Q: What does HSE06 give for Mg$_{2}$CdZnTe$_{4}$(11$\bar{2}$0) surface (R3m) (11.2 Å thin film)?
A: The calculated lowest direct bandgap is 2.704 eV.

Task: estimate the r2SCAN result for the (11-20) surface of GaBAs2 (P3m1) (14.6 Å film).
Answer: ionization potential 4.52 eV

Task: estimate the vdW-DF2 result for In substituting for Cu (site 1 of 2) in Cu3AsS4 (I-42m) (1 in 12).
Answer: mean density of states in a window of roughly ±0.4 eV centred on E$_{F}$ 0.295 states/eV per atom

Task: estimate the HSEsol result for Zr$_{3}$SiN(100) surface (Cmcm) (6.9 Å thin film) (remark: doubtful: it includes the strain energy of another functional's geometry).
Answer: surface formation energy 2.58 J/m2